{"compound": "CaMg2PBi", "space_group": "P3m1", "system": "(11-20) surface, 4.5 Å film", "method": "HSE06", "ionization potential (IP) [eV]": 4.73}